First-principles data

MnMoPtNi [Pmmm] / PBEsol+SOC (remark: doubtful) / net spin moment: 0.3 μB/atom
U$_2$Cu$_2$In [P4/mbm] / HSE06 (remark: not the ground state) / net spin moment: 1.3 μB/atom
MnS2 [P-3m1], +3.6% biaxial strain in the (0001) plane / rev-vdW-DF2 / net spin moment: 1.0 μB/atom
Sc5MnPd4 [P4/mmm], spins alternating (100) planes / PBEsol / net spin moment: 0.0 μB/atom
Fe$_2$CrMn [Fm-3m] / WC (remark: doubtful) / net spin moment: 1.3 μB/atom
CrMnCo$_4$Al$_2$ [R-3m] / r2SCAN / net spin moment: 0.9 μB/atom
MnPtSi$_2$ [P2$_1$] / r2SCAN / net spin moment: 0.3 μB/atom
PbFeC$_2$O$_6$ [R-3m] / r2SCAN / net spin moment: 0.4 μB/atom
SrCuCrS$_3$ [P2$_1$/m], up-up-down-down spin configuration / LDA / net spin moment: 0.0 μB/atom
NdOI [P4/nmm] / PBEsol+SOC / net spin moment: 1.0 μB/atom
FeCoPt$_5$ [R3m] / r2SCAN / net spin moment: 1.0 μB/atom
barium vanadium trisulfide (BaVS$_3$) [Pm-3m], 2 GPa / PBEsol (remark: doubtful) / net spin moment: 0.1 μB/atom
Heusler MnCo$_2$Si [Fm-3m], +2.4% isotropic strain within the (001) plane / TM / net spin moment: 1.2 μB/atom [experiment: unstrained MnCo2Si (Fm-3m): saturation moment per atom = 1.24 μB (bulk)]
CrAl$_2$ [Pnma], alternating spin-up and spin-down (010) planes / r2SCAN+SOC / net spin moment: 0.0 μB/atom
Ni$_8$Cd [I4/mmm] / LDA / net spin moment: 0.4 μB/atom
InZnVF$_6$ [P312], alternating spin-up and spin-down (0001) planes / PBEsol / net spin moment: 0.0 μB/atom